Calculated properties

* SrB4S7 [Pmn2_1]: a fit to the RPA's screening (on r²SCAN's bands) inverse range of the screening 1.35 Å⁻¹
* Y4SbTe3 [Pm-3m]: r²SCAN+rVV10 magnetic moment 0.00 μB/atom